According to PET-OMat-S+D3(BJ) (machine-learned potential), In3GaP2Sb2 in Cm has a cell volume per atom of 29 Å³/atom.
According to PBEsol, tetragonal magnesium zinc oxide (Mg5ZnO6) in P4/mmm, #123 has a formation energy per atom of -2.6 eV/atom.